DFT results

Calculations on BaSr₂In₃ (P4/mmm) with r2SCAN+SOC yield a formation energy of -0.54 eV/atom.

With DFT-r2SCAN, we obtain for the (010) facet of Au₂Ag₇Ga₂ (C2/m) (12.0 Å film) a work function Φ of 4.40 eV.